Computed values

Task: estimate the MS-B86bl result for SrAgAsO4 in Cmcm.
Answer: reciprocal of the direction-averaged inverse hole effective mass 1.536 m0

Q: What does PET-OMat-S (machine-learned potential) give for BaSrPdZn in R3m?
A: The arithmetic mean of the Voigt and Reuss shear moduli is 6.34 GPa, the Hill-averaged Young's modulus is 17.73 GPa, the C11 is 44.59 GPa, the C12 is 21.79 GPa, the C13 is 15.88 GPa and the C33 is 64.90 GPa.

Q: What does DFT-HSE06 give for Al4C2SSe in I-4?
A: The E_form is -0.6 eV atom⁻¹.

Task: estimate the DFT-PBEsol result for Ba4SeS2Te in Pmmm.
Answer: total (electronic + ionic) dielectric constant 18

Q: What does DFT-HSE06 give for the lead molybdenum fluoride PbMoF6 in R-3?
A: The E_form is -2.6 eV atom⁻¹.

Q: What does DFT-r2SCAN give for half-Heusler titanium cobalt antimonide (-0.75% (001) biaxial strain)?
A: The cell volume per atom is 17 Å3/atom.

Task: estimate the DFT (LDA) result for In2Ga2P3Sb in Cmm2.
Answer: Θ_D (elastic) 306.4 K

Task: estimate the DFT-HSE06 result for Cd3Mn2SeTe4 in I-4m2 (remark: not the ground state).
Answer: computed band gap 1.5 eV

Q: What does DFT (LDA) give for the lanthanum yttrium platinum oxide La2Y2Pt2O in I4/mmm (remark: doubtful: the average over energy may be far from the value at the Fermi level itself, and can even change the other way)?
A: The density of states N(E) averaged over approximately E_F ± 0.2 eV is 0.736 states/eV per atom.

Q: What does WC give for ZnFeP2O7 in P1 (remark: doubtful: the gap is so narrow that the bands may be inverted)?
A: The electron band mass is 8.24 m0.

Task: estimate the DFT-HSE06 result for BaYAgSTeSe in Cmc21 (remark: doubtful: it includes the strain energy of another functional's geometry).
Answer: mixing enthalpy with respect to Cmcm BaYAgSSe2 and Cmcm BaYAgSTe2 6.181 meV atom⁻¹

Task: estimate the DFT-PBEsol result for TiNb2CN2 in Cm.
Answer: cell volume per atom 11 Å3/atom